First-principles data

According to r²SCAN+U, NiMgP2O7 in P-1 has a vibrational contribution to the free energy at 50 K of 94 meV per atom, a vibrational contribution to the free energy at 100 K of 93 meV per atom, a vibrational contribution to the free energy at 200 K of 87 meV per atom, a vibrational contribution to the free energy at 298 K of 75 meV per atom, a vibrational contribution to the free energy at 600 K of 6 meV per atom and a vibrational contribution to the free energy at 1000 K of -136 meV per atom. At the r2SCAN level, monoclinic wolframite-type cupric tungstate shows a vibrational contribution to the free energy at 50 K of 71 meV per atom, a vibrational contribution to the free energy at 100 K of 70 meV per atom, a vibrational contribution to the free energy at 200 K of 61 meV per atom, a vibrational contribution to the free energy at 298 K of 45 meV per atom, a vibrational contribution to the free energy at 600 K of -40 meV per atom and a vibrational contribution to the free energy at 1000 K of -206 meV per atom. At the r2SCAN level, Li2SeO4·H2O in P21 shows a vibrational contribution to the free energy at 50 K of 124 meV per atom, a vibrational contribution to the free energy at 100 K of 123 meV per atom, a vibrational contribution to the free energy at 200 K of 114 meV per atom, a vibrational contribution to the free energy at 298 K of 100 meV per atom, a vibrational contribution to the free energy at 600 K of 26 meV per atom and a vibrational contribution to the free energy at 1000 K of -121 meV per atom. According to r2SCAN, KNaSmNbO5 in P4/nmm has a vibrational contribution to the free energy at 50 K of 58 meV per atom, a vibrational contribution to the free energy at 100 K of 55 meV per atom, a vibrational contribution to the free energy at 200 K of 43 meV per atom, a vibrational contribution to the free energy at 298 K of 23 meV per atom, a vibrational contribution to the free energy at 600 K of -77 meV per atom and a vibrational contribution to the free energy at 1000 K of -266 meV per atom.